First-principles data

crystal, space group, system, functional, result
trigonal Sn4Si3Ge, No. 156, +1.5% biaxial strain in the (0001) plane, PBEsol, atomic volume 27.8 Å3/atom
cubic Fe12Co3Ni, No. 221, -, PBEsol+DMFT, max. long-lived d moment (PM state) 2.160 μB; largest equal-time local magnetic moment of any d shell 2.536 μB
CoSn, Pm-3m, -, LDA, bulk modulus K 140 GPa
rhombohedral MnHgTe2, No. 166, spins up-up-down-down, LDA, electronic density of states near the Fermi level (within about 0.4 eV) 0.636 states/eV per atom; largest local magnetic moment (spin contribution) 2.846 μB